Calculated properties

4H-SiC, (Sc_{Si} + C_{i}) complex, 4H polytype, charge -2, spin 1/2, on the quasi-cubic site of Si, about Cs symmetry, nucleus: Sc with 5 C at 2.09 to 2.17 Å, part of the defect, 2.09 Å from the atom with the most spin; r²SCAN on HSE06 geometries (remark: not checked against measurements; the sign means little, as η is near 1); ⁴⁵Sc quadrupolar coupling constant CQ: 21.4 MHz
monoclinic HfO2, (Lu_{Hf} + Sc_{Hf}) complex, charge -1, spin 1/2, about C1 symmetry, nucleus: Sc with 7 O at 2.06 to 2.25 Å, part of the defect, 2.1 Å from the atom with the most spin; DD-PBE0 on HSE06 geometries (remark: not checked against measurements; this charge is never the stable one; the sign means little, as η is near 1); ⁴⁵Sc quadrupolar coupling constant CQ: -5.40 MHz
monoclinic ZrO2 (P21/c), Sc_{Zr}, charge 0, spin 1/2, about C1 symmetry, nucleus: Sc with 7 O at 2.06 to 2.35 Å, part of the defect, 2.2 Å from the atom with the most spin; PBEsol on HSE06 geometries (remark: not checked against measurements; a lower, rearranged state exists); ⁴⁵Sc quadrupolar coupling constant CQ: -10.9 MHz
ordered Hf0.5Zr0.5O2 (Pc), (Ga_{Hf} + Sc_{Hf}) complex, polar orthorhombic phase, Hf and Zr in alternate (001) planes, charge -1, spin 1/2, about C1 symmetry, nucleus: Sc with 7 O at 2.05 to 2.41 Å, part of the defect, 2.41 Å from the atom with the most spin; DD-PBE0 on HSE06 geometries (remark: not checked against measurements; this charge is never the stable one; the sign means little, as η is near 1); ⁴⁵Sc quadrupolar coupling constant CQ: 15.4 MHz